DFT results

[PBEsol ΔSCF on r²SCAN+rVV10 geometries] hydroxylated monoclinic HfO2(-111), with 2.3 terminal OH and 2.3 bridging OH per nm², O atom (in C8H13HfO; bonded to C and Hf, and to Hf of the surface) of the adsorbed product of the step O-H* + Hf(MeCp)2Me(OMe) → O-Hf(MeCp)Me(OMe)* + MeCpH, coverage 0.76 per nm² (remark: its lab check passed, but had no case like this; the product may have lower forms): O 1s binding energy (referenced to the vacuum level of the adsorbate-free surface, calibrated to one measured line) = 537.04 eV, O 1s CLS relative to the substrate component = 1.69 eV
[HSE06 ΔSCF on r²SCAN+rVV10 geometries] dehydrated amorphous SiO₂ with strained, exposed Si sites and 1.4 free OH/nm², O atom (in C6H15O3Si; bonded to C and Si; one of 2 alike) of reacted Si(OEt)4 (split into C6H15O3Si (on O) and C2H5O (on Si)), θ = 0.69 nm⁻² (remark: its lab check passed, but had no case like this; one small patch, and a learned potential made the glass; the surface is metastable, as it has a lower form; other products may be lower): O 1s binding energy (referenced to the vacuum level of the adsorbate-free surface, calibrated to one measured line) = 537.64 eV, O 1s CLS relative to the substrate component = -0.52 eV
[r²SCAN ΔSCF] Ti₃AlC–monoclinic HfO₂–Ti₃AlC junction with all three layers (001)-oriented, O atom (bonded to 3 Hf at 1.99 to 2.12 Å; 3.0 Å from the defect's centre; 4.3 Å into the monoclinic HfO2(001) from the electrode's outer plane) at Al on Hf's site (2.8 Å into the monoclinic HfO2(001) from the electrode's outer plane) in a stack (remark: atoms' shifts narrowly missed their lab check; one small model of the interface; the stack's own moments are left out; the oxide's binding energies are probably too high): XPS binding energy of O 1s with respect to the Fermi level, calibrated to a single experimental line = 531.29 eV
[HSE06 ΔSCF on r²SCAN+rVV10 geometries] a-InGaZnO₄ (6.9 OH/nm²), surface O atom (bonded to Zn and 2 Ga, and to Zn of the adsorbate; 0.6 Å below the adsorbate-free surface's top heavy atom) beside the adsorbed product of the step O-H* + ZnEt2 → O-ZnEt* + C2H6, θ = 0.86 nm⁻² (remark: its lab check passed, but had no case like this; one small patch, and a learned potential made the glass; the surface is metastable, as it has a lower form; the product may have lower forms): O 1s binding energy (referenced to the vacuum level of the adsorbate-free surface, calibrated to one measured line) = 535.35 eV, O 1s CLS relative to the substrate component = 0.82 eV
[PBEsol ΔSCF on r²SCAN+rVV10 geometries] bare Ru(0001), O atom (in CO; bonded to C) of reacted tricarbonyl(1,3-cyclohexadiene)ruthenium (split into C8H8O2Ru (on Ru) and CO (on Ru)), coverage 0.99 per nm² (remark: its lab check passed, but had no case like this; other products may be lower): Fermi-referenced O 1s XPS binding energy calibrated to a single measured peak = 530.42 eV
[HSE06 ΔSCF on r²SCAN+rVV10 geometries] bare amorphous Al2O3, surface O atom (bonded to 2 Al, and to Hf of the adsorbate; 0.2 Å above the adsorbate-free surface's top heavy atom; one of 2 alike) beside intact adsorbed HfCl4, coverage 0.90 per nm² (remark: its lab check passed, but had no case like this; one small patch, and a learned potential made the glass; at best metastable, as a reacted form is lower): O 1s binding energy (referenced to the vacuum level of the adsorbate-free surface, calibrated to one measured line) = 536.77 eV, O 1s CLS relative to the substrate component = -0.06 eV
[PBEsol ΔSCF on r²SCAN+rVV10 geometries] clean Mo(110) surface, O atom (in C8H10O2Ru; bonded to C, and to 2 Mo of the surface; one of 2 alike) of the adsorbed product of the step Ru(dmbd)(CO)3 → Ru(dmbd)(CO)2* + CO* (dmbd = 2,3-dimethylbutadiene), θ = 0.89 nm⁻² (remark: its lab check passed, but had no case like this; the product may have lower forms): Fermi-referenced O 1s XPS binding energy calibrated to a single measured peak = 531.48 eV
[RPBE ΔSCF on r²SCAN+rVV10 geometries] Ir(111), with a quarter layer of O in fcc hollows (2×2), O atom (bonded to C; O-C 1.17 Å) of intact adsorbed CoCp(CO)2, coverage 0.98 per nm² (remark: its lab check passed, but had no case like this; partly dissociated, with a bond stretched by over 18%; at best metastable, as a reacted form is lower; a bond of the surface opens): Fermi-referenced O 1s XPS binding energy calibrated to a single measured peak = 531.04 eV